We ran r2SCAN+rVV10 on C12H8Ca2O6 in P21/c and found that its m_e* (2° from c*) is 2.5 m_0 and its m_e* (2° from [100]) is 20 m_0.